DFT results

When a (0001)-cut slab of Ga13C2 (roughly 12 Å in thickness, outermost Ga sites occupied by In) is calculated with revPBE, the mean density of states in a window of roughly ±0.2 eV centred on EF is 0.295 states/eV per atom. When Hf4S4TeSe3 (Cm) is calculated with rev-vdW-DF2 (remark: doubtful: it includes the strain energy of another functional's geometry), the formation energy referenced to the P21/m phases of HfSSe and HfSTe is 3.669 meV atom⁻¹. When Na3Cl2Br(11-20) (P-6m2) (8.0 Å thick film) is calculated with PBE+D3(BJ), the ionization potential is 6.6 eV. We ran PBEsol on neutral Ga_P (next to 1 Al and 3 Ga) in GaAlP2 (R3m) (relative to the pure elements, supercell of 28 atoms) and found that its formation enthalpy is 3.0 eV.